{"formula": "HfSiC2", "sg": "No. 26", "xc": "BLYP", "hole effective mass (harmonic mean over directions) [m0]": 0.540}
{"formula": "MgHgZnCdTe4", "sg": "Cm", "xc": "GLLB-SC", "hole effective mass (harmonic mean over directions) [m0]": 0.230}
{"formula": "Sr2Si2As3P", "sg": "No. 5", "xc": "r2SCAN", "hole effective mass (harmonic mean over directions) [m0]": 0.336, "largest normal-mode wavenumber at the simulation cell's Brillouin-zone center [cm⁻¹]": 465.1, "enthalpy of mixing ΔH_mix from the I-42d end members SrSiAs2 and SrSiP2 [meV per atom]": 1.147}
{"formula": "Mg2NBr", "sg": "No. 160", "xc": "r2SCAN", "hole effective mass (harmonic mean over directions) [m0]": 0.796}
{"formula": "BaCuAuF6", "sg": "No. 5", "xc": "r2SCAN", "hole effective mass (harmonic mean over directions) [m0]": 1.938, "maximum atom-resolved spin moment [μB]": 0.673}
{"formula": "Na2Li2TiO4", "sg": "C2/m", "xc": "PBEsol", "remark": "doubtful", "hole effective mass (harmonic mean over directions) [m0]": 1.257}
{"formula": "Cs3LaSc2S6", "sg": "No. 8", "xc": "LDA", "remark": "doubtful", "hole effective mass (harmonic mean over directions) [m0]": 0.675}
{"formula": "BeCd3SeTe3", "sg": "No. 156", "xc": "PBEsol", "hole effective mass (harmonic mean over directions) [m0]": 0.222, "arithmetic mean of the Voigt and Reuss shear moduli [GPa]": 16.43, "VRH-averaged elastic modulus E [GPa]": 44.07, "elastic constant C11 [GPa]": 65.21, "elastic constant C12 [GPa]": 34.44}
{"formula": "AgInZrSe3", "sg": "No. 11", "xc": "AM05", "hole effective mass (harmonic mean over directions) [m0]": 0.393}
{"formula": "K2PBr5", "sg": "No. 107", "xc": "r2SCAN", "hole effective mass (harmonic mean over directions) [m0]": 2.174}
{"formula": "KLi2Sb", "sg": "No. 225", "xc": "PBEsol", "hole effective mass (harmonic mean over directions) [m0]": 0.228, "arithmetic mean of the Voigt and Reuss shear moduli [GPa]": 15.86, "VRH-averaged elastic modulus E [GPa]": 39.67, "elastic constant C11 [GPa]": 58.94, "elastic constant C12 [GPa]": 10.25}
{"formula": "Be2Si2P3As", "sg": "C2", "xc": "r2SCAN", "hole effective mass (harmonic mean over directions) [m0]": 0.282}
{"formula": "YSc2InN4", "sg": "I4/mmm", "xc": "TASK", "remark": "doubtful", "hole effective mass (harmonic mean over directions) [m0]": 0.529}
{"formula": "CaSc2ZrO6", "sg": "No. 148", "xc": "MS1", "remark": "doubtful", "hole effective mass (harmonic mean over directions) [m0]": 2.677}
{"formula": "AgMgSbO4", "sg": "No. 82", "xc": "PBEsol+D3(BJ)", "remark": "doubtful", "hole effective mass (harmonic mean over directions) [m0]": 4.540}
{"formula": "Ge2SnS2Se4", "sg": "No. 156", "xc": "TASK", "hole effective mass (harmonic mean over directions) [m0]": 0.502}
{"formula": "MgHgS2", "sg": "No. 166", "xc": "PBEsol+D3(BJ)", "hole effective mass (harmonic mean over directions) [m0]": 1.015, "elastic constant C11 [GPa]": 58.25, "elastic constant C12 [GPa]": 30.80, "elastic constant C13 [GPa]": 36.95, "elastic constant C33 [GPa]": 217.5}
{"formula": "Sr2RuTlO6", "sg": "No. 225", "xc": "r2SCAN", "remark": "not the ground state; doubtful", "hole effective mass (harmonic mean over directions) [m0]": 1.864}
{"formula": "CsRbAgSb", "sg": "P21/m", "xc": "SCAN+rVV10", "hole effective mass (harmonic mean over directions) [m0]": 1.668}
{"formula": "TlMgAlCl6", "sg": "P312", "xc": "LDA", "hole effective mass (harmonic mean over directions) [m0]": 0.641}
{"formula": "InAl4Sb5", "sg": "No. 44", "xc": "AM05", "hole effective mass (harmonic mean over directions) [m0]": 0.159}
{"formula": "NaZnSeH", "sg": "No. 166", "xc": "r2SCAN", "hole effective mass (harmonic mean over directions) [m0]": 0.648}
{"formula": "Cs2Ag2ThS4", "sg": "C2/m", "xc": "rev-vdW-DF2", "remark": "doubtful", "hole effective mass (harmonic mean over directions) [m0]": 0.963}
{"formula": "B3NP2", "sg": "Imm2", "xc": "PBEsol", "hole effective mass (harmonic mean over directions) [m0]": 0.283, "arithmetic mean of the Voigt and Reuss shear moduli [GPa]": 189.8, "VRH-averaged elastic modulus E [GPa]": 436.3, "Poisson's ratio (Hill)": 0.149, "empirically estimated Vickers hardness [GPa]": 28.65}